Simulation summary

Calculations on the (0 1 0) face of NbVO$_5$ [P2$_1$/m, #11] (thickness t = 7.4 Å) with DFT-HSE06 yield an E$_{vac}$ − E$_{CBM}$ of 4.50 eV.
With HSEsol, we obtain for the (010) surface of InGaAl3Sb5 [Imm2] (6.6 Å film) an E$_{vac}$ − E$_{CBM}$ of 4.66 eV.
Calculations on the (1 0 0) face of Sc$_4$GeO$_8$ [C2/m, #12] (thickness t = 10.1 Å) with DFT-HSE06 yield an E$_{vac}$ − E$_{CBM}$ of 3.65 eV.
Calculations on a sheet of TlCuS [P4/nmm] (2 layers) with r2SCAN+SOC yield an E$_{vac}$ − E$_{CBM}$ of 2.81 eV.
Calculations on the (1 0 0) face of Y$_4$Ga$_2$O [I4/mmm, #139] (thickness t = 4.5 Å) with r2SCAN+D3(BJ) yield an E$_{vac}$ − E$_{CBM}$ of 2.61 eV.
With r2SCAN+rVV10, we obtain for the (0 0 1) face of ZrP$_2$O$_7$ [Pnnm, #58] (thickness t = 8.2 Å) an E$_{vac}$ − E$_{CBM}$ of 5.23 eV.
Calculations on a slab model of the (010) surface of Ag$_2$Cu$_2$TeO$_6$ (≈9-Å-thick layer, indices in the ordered crystal's lattice basis) with DFT-r2SCAN (remark: not the ground state) yield an E$_{vac}$ − E$_{CBM}$ of 4.97 eV.
Calculations on a free-standing 2D crystal of ScPS$_4$ [P-1, #2] (thickness of 2 layers) with rVV10 yield an E$_{vac}$ − E$_{CBM}$ of 4.82 eV.